Li<sub>2</sub>GeTeO<sub>6</sub> in #146, (0001)-plane biaxial strain: +2%, cell clamped out of plane
functional: PBE
harmonic average of the effective mass of holes over crystal directions: 2.482 m0
strain energy: 6.769 meV/atom
⟨σ<sub>∥</sub>⟩ (tension positive): 5.837 GPa

PbHgS<sub>2</sub> in #115
functional: r²SCAN
remark: doubtful
harmonic average of the effective mass of holes over crystal directions: 0.999 m0

In2GaP3 in I-4m2, -3% biaxial strain in the (110) plane, other dimensions held
functional: WC
harmonic average of the effective mass of holes over crystal directions: 0.177 m0

SiGe<sub>5</sub>N<sub>8</sub> in #6, +0.8% (001) biaxial strain
functional: PBE
remark: doubtful
harmonic average of the effective mass of holes over crystal directions: 1.684 m0

Ba2BiTaO6 in Pmm2, +1% uniaxial strain along [001]
functional: PBE
harmonic average of the effective mass of holes over crystal directions: 1.135 m0
strain energy: 0.187 meV/atom
uniaxial stress (+ tensile, − compressive): 0.337 GPa

molybdenum ditelluride, 2D slab, in-plane strain: +1%, biaxial
functional: rev-vdW-DF2
harmonic average of the effective mass of holes over crystal directions: 0.667 m0
strain energy: 2.187 meV/atom
mean in-plane stress (σ<sub>xx</sub> + σ<sub>yy</sub>)/2 (negative in compression): 1.033 N/m

MgZnSe<sub>2</sub> in #8, -1.6% (100) biaxial strain
functional: r²SCAN
harmonic average of the effective mass of holes over crystal directions: 0.462 m0
strain energy: 3.664 meV/atom
⟨σ<sub>∥</sub>⟩ (tension positive): -1.462 GPa

Li<sub>7</sub>TaO<sub>6</sub> in #146
functional: r²SCAN
harmonic average of the effective mass of holes over crystal directions: 1.171 m0

titanium(IV) chloride in #13, in the unit cell of ZrCl<sub>4</sub>
functional: GLLB-SC
harmonic average of the effective mass of holes over crystal directions: 2.390 m0

chromium(III) oxide in #167
functional: BLYP
remark: doubtful
harmonic average of the effective mass of holes over crystal directions: 3.191 m0

t-hafnia, -0.5% (001) biaxial strain
functional: PBEsol
remark: doubtful
harmonic average of the effective mass of holes over crystal directions: 1.226 m0

CdInGaSe4 in I-4, -4.5% biaxial strain in the (110) plane
functional: r²SCAN
harmonic average of the effective mass of holes over crystal directions: 0.294 m0
strain energy: 28.48 meV/atom
⟨σ<sub>∥</sub>⟩ (tension positive): -3.747 GPa

RbLaTiO<sub>4</sub> in #107
functional: PBEsol
remark: doubtful
harmonic average of the effective mass of holes over crystal directions: 1.080 m0

MgCdZnSe<sub>3</sub> in #156
functional: PBEsol
harmonic average of the effective mass of holes over crystal directions: 0.289 m0

GeSiO<sub>4</sub> in #216
functional: LDA
remark: doubtful
harmonic average of the effective mass of holes over crystal directions: 1.534 m0

Ti<sub>5</sub>SiN<sub>8</sub> in #82, uniaxial strain ∥ [100]: +2%, transverse dimensions constant
functional: PBE
remark: doubtful
harmonic average of the effective mass of holes over crystal directions: 1.472 m0

Pb<sub>3</sub>SnTi<sub>2</sub>O<sub>9</sub> in #25, +2.4% (010) biaxial strain
functional: PBE
harmonic average of the effective mass of holes over crystal directions: 0.741 m0
strain energy: 4.651 meV/atom
⟨σ<sub>∥</sub>⟩ (tension positive): 2.291 GPa

ZnInAlO<sub>4</sub> in #74
functional: GLLB-SC
remark: doubtful
harmonic average of the effective mass of holes over crystal directions: 1.689 m0

CaCdSn<sub>6</sub>S<sub>8</sub> in #111
functional: rSCAN
remark: doubtful
harmonic average of the effective mass of holes over crystal directions: 0.593 m0

La<sub>2</sub>CH<sub>2</sub> in #119
functional: mBJ
harmonic average of the effective mass of holes over crystal directions: 0.775 m0

Na4Au2SbAs in Amm2, +1.5% biaxial strain in the (100) plane
functional: PBE
harmonic average of the effective mass of holes over crystal directions: 0.324 m0
strain energy: 1.589 meV/atom
⟨σ<sub>∥</sub>⟩ (tension positive): 0.753 GPa

CuAu-ordered Ga<sub>2</sub>PAs in #115, +1.6% (001) biaxial strain
functional: PBE+D3
harmonic average of the effective mass of holes over crystal directions: 0.106 m0
strain energy: 4.155 meV/atom
⟨σ<sub>∥</sub>⟩ (tension positive): 1.848 GPa

Sr<sub>2</sub>BiAsO<sub>6</sub> in #87
functional: PBE
harmonic average of the effective mass of holes over crystal directions: 0.979 m0

Pb<sub>2</sub>HfTiO<sub>6</sub> in #160, +1.5% (11-20) biaxial strain
functional: GLLB-SC
harmonic average of the effective mass of holes over crystal directions: 0.743 m0